Computed values

Q: What does RPBE at r²SCAN's lattice give for B on Ge's site next to P on Si's site in zinc-blende SiGe (space group F-43m) (an ordered alloy, charge 0, C3v symmetry)?
A: The P–B bond length at the defect (64-site supercell, single k-point) is 2.070 Å.